First-principles data

- Si2CGe (P-4m2), neutral Ge interstitial, 32-atom cell, from the pure elements: PBE formation energy 2.27 eV
- V3As2Se3 (No. 157), neutral vanadium-on-arsenic antisite defect, 24-atom cell, from the pure elements: MACE-MPA-0 (machine-learned potential) formation energy -0.91 eV
- Zr3Ni3Sb4 (I-43d), neutral Ni vacancy, 40-atom cell, from the pure elements: PBEsol formation energy 1.29 eV
- ordered In0.5Ga0.5S (No. 164), neutral sulfur-on-gallium antisite defect, under +0.75% of biaxial strain in the (0001) plane, 32-atom cell, from the pure elements: PBE+D3(BJ) (remark: doubtful) formation energy 2.47 eV
- ordered Ta0.5Nb0.5N (No. 6), neutral tantalum monovacancy (site 3 of 3), 24-atom cell, from the pure elements: revTPSS (remark: doubtful: it includes the strain energy of another functional's geometry) formation energy 4.73 eV
- LiAg3 (P63/mmc), neutral Li interstitial, under +3% of biaxial strain in the (0001) plane, 24-atom cell, Ag-rich: PET-OMat-S (machine-learned potential) formation energy 1.62 eV
- RuMoV2 (No. 225), neutral molybdenum-on-ruthenium antisite defect, 32-atom cell, from the pure elements: vdW-DF (remark: doubtful: it includes the strain energy of another functional's geometry) formation energy 0.53 eV
- SiO2 (silicon(IV) oxide) (No. 182), neutral silicon monovacancy, 36-atom cell, O-rich: PBE formation energy 7.73 eV
- InNi4Sb (No. 187), neutral indium-on-antimony antisite defect, 36-atom cell, from the pure elements: r2SCAN (remark: doubtful: it includes the strain energy of another functional's geometry) formation energy 0.14 eV
- rock-salt hafnium(III) nitride (No. 225), neutral nitrogen interstitial, 32-atom cell, N-rich: optB88-vdW (remark: doubtful: it includes the strain energy of another functional's geometry) formation energy 1.83 eV
- ZrHfCN (No. 160), neutral zirconium monovacancy, 28-atom cell, from the pure elements: r2SCAN formation energy 5.07 eV
- CrMoC2 (No. 194), neutral carbon monovacancy, 32-atom cell, from the pure elements: r2SCAN+rVV10 (remark: doubtful: it includes the strain energy of another functional's geometry) formation energy 1.16 eV
- ordered AuAl1.25Ga0.75 (No. 215), neutral gallium-on-gold antisite defect, 24-atom cell, from the pure elements: r2SCAN+D3(BJ)-ATM (remark: doubtful: it includes the strain energy of another functional's geometry) formation energy 1.21 eV
- ordered In0.5Ga0.5AlO3 (No. 146), neutral gallium-on-aluminum antisite defect (site 2 of 2), 40-atom cell, from the pure elements: PW91 (remark: doubtful: it includes the strain energy of another functional's geometry) formation energy 2.99 eV
- PtNiGeSi (Pm), neutral Ge vacancy (8-fold site), 32-atom cell, from the pure elements: PBE formation energy 1.18 eV
- BN (boron nitride) (No. 187), neutral nitrogen monovacancy (site 2 of 2), 36-atom cell, N-rich: PET-OMat-S (machine-learned potential) (remark: doubtful: it includes the strain energy of another functional's geometry) formation energy 7.21 eV